Q: What does WC give for CaCdCu4O6 (space group Pmm2) (remark: doubtful: it includes the strain energy of another functional's geometry)?
A: The formation energy referenced to the Pmmn phases of CaCu2O3 and CdCu2O3 is 1.501 meV per atom.